We ran B3LYP-D4/C-PCM with no outer waters on aqueous [Cd(H2PO4)(H2O)5]⁺ (octahedral, singlet, ligand bound by 1 phosphoryl O, protonated at phosphoryl O ×2; ligand, in any protonation state: phosphate) and found that its bond length from Cd to the ligand's phosphoryl O is 2.276 Å, its shortest Cd–OH2 bond length is 2.335 Å and its longest Cd–OH2 bond length is 2.367 Å.